Computed values

Br|Ge1Si2|Cl with 10×10¹² electrons per cm²; VASP (PBE, rigid bands); Stark shift of the gap: 94 meV; gate voltage: 0.379 V; capacitance-equivalent thickness: 1.47 nm
orthorhombic BeNiF<sub>6</sub> [Pbca]; HSE06 hybrid DFT; calculated band gap: 3.84 eV
BiSbCl6 [P3]; HSE06+D3; net moment: 0.00 μB/atom
Al-doped SnO<sub>2</sub> (10^17 cm⁻³) grown at 1100 °C with an anion share of 1; HSE (33% exact exchange) with charged-cell correction; acceptor level: 1.19 eV
cubic RaBa<sub>3</sub>O<sub>4</sub> [Pm-3m]; r2SCAN meta-GGA; net moment: 0.00 μB/atom
C: diamond with 1 C and 3 H added, in charge state +1, structure 272855; our DFT code (PBEsol); energy from the start: 0.64 eV
magnesium-doped GaP with a dopant concentration of 10^15.4 cm⁻³, annealed at 500 °C after growth at 1000 °C, an anion share of 0.2 and a hydrogen partial pressure of 10^−2 bar; VASP (PBEsol) (remark: in holes, at the solubility limit); log10 of the doping limit per cm³: 19.09
HS–Si(O)–O–Si(O)–CN dimers at +0.5% strain; VASP (PBE, half hole); N 1s shift: -0.80 eV; Si 2p shift of the right atom: 1.92 eV
orthorhombic YAsTe [Cmcm]; GGA-PBE; net moment: 0.00 μB/atom
defect chalcopyrite CdIn2Se4 [I-4]; r2SCAN+rVV10; energy of formation: -0.71 eV/atom
Cu on Ru(0001) at 100 Pa and 220 °C; RPBE; lowest exchange energy with the second layer: 1.46 eV; barrier of O + H: 1.18 eV
trigonal AlMoReO<sub>8</sub> [P3m1]; r2SCAN meta-GGA; energy of formation: -2.21 eV/atom
orthorhombic VCr<sub>2</sub>C<sub>2</sub> [Cmcm]; r2SCAN meta-GGA; net moment: 0.00 μB/atom
hexagonal YZnGa [P6<sub>3</sub>/mmc]; r2SCAN+rVV10; density: 6.25 g/cm³; energy above competing phases: 24 meV/atom; cohesive energy: 3.68 eV/atom; states at Fermi level: 0.39 per eV per atom
delafossite AgScO<sub>2</sub> (0001) surface [R-3m]; r2SCAN+rVV10; ionization energy: 4.01 eV
GeH<sub>2</sub>Cl<sub>2</sub> model; Quantum ESPRESSO (B86bPBE-XDM); lattice energy: 55.6 kJ/mol; molar volume: 56.9 cm³/mol
four-coordinate vacancy with Zr and Al neighbors in HfO<sub>2</sub> (Δμ(O) = −2 eV); VASP (PBEsol, Makov-Payne); depth of the first electron: 1.08 eV; relaxation energy of the first electron: 1.15 eV; correlation energy U: 0.240 eV
Be-doped GaAs (10^18.8 cm⁻³) grown at 600 °C with an anion share of 0.6; our DFT code (r2SCAN) (remark: an upper limit); log10 of the compensating charge per cm³: 12
orthorhombic GdSBr [Pmmn]; r2SCAN+rVV10; volume: 29.7 Å³/atom
HfCoSn [P-62m]; r2SCAN meta-GGA; largest atomic moment: 1.24 μB; magnetisation: 0.00 T; size of the spin polarisation at Fermi level: 0.0 %; lead of parallel spins over the best other order: -73 meV per magnetic atom
orthorhombic Ba<sub>2</sub>ScSn<sub>2</sub> [Cmmm]; r2SCAN meta-GGA; volume: 36.6 Å³/atom
tetragonal ThOSe (100) surface [P4/nmm]; HSE06, with the vacuum from r2SCAN+rVV10; ionisation energy by HSE06: 4.58 eV; electron affinity by HSE06: 3.01 eV
monoclinic Mg<sub>2</sub>Pt<sub>2</sub>SnSi [P2<sub>1</sub>/m]; r2SCAN meta-GGA; calculated band gap: 0.00 eV
MgPdPt [Cmmm], (201) surface; r2SCAN meta-GGA; surface energy: 1.56 J/m2
orthorhombic SrPtGe [Pnma]; GGA-PBE; volume: 22.1 Å³/atom
tetragonal Y<sub>2</sub>BiO<sub>2</sub> (001) surface [I4/mmm]; r2SCAN+rVV10; surface energy: 1.18 J/m2
CuGaO<sub>2</sub>:Mg ([Mg] = 10^18.5 cm⁻³, growth temperature 1100 °C, anion share 0.65, Cu share 1); our DFT code (r2SCAN) (remark: a lower limit); log10 of the solubility per cm³: 21.50
rhombohedral Li<sub>2</sub>Sr<sub>3</sub>P<sub>2</sub> [R-3m]; BEEF-vdW; energy of formation: -0.85 eV/atom
orthorhombic LaYAl<sub>2</sub>O<sub>6</sub> [Imm2]; r2SCAN meta-GGA; volume: 10.6 Å³/atom
monoclinic Cd(OH)<sub>2</sub>·2H<sub>2</sub>O [C2/m]; r2SCAN+U, scaled to measurement; energy of Mn²⁺'s emission from r2SCAN+U: 1.72 eV
monoclinic RaNiSi (001) surface [C2/m], no spin; r2SCAN meta-GGA; surface energy: 0.51 J/m2
LAU-type SiO2 at 220 K and 6 bar; PBE-D3(BJ); energy above the quartz form: 11.5 kJ/mol per T